Computed values

Within optB88-vdW//rev-vdW-DF2, splitting of Ti(NH2)Br4* into TiBr4* + NH2* on the mixed nitrogen/titanium-terminated TiN(100) surface (remark: this method puts whole depositions too far uphill) is found to have a reaction energy for separately adsorbed reactants and products of -0.06 eV.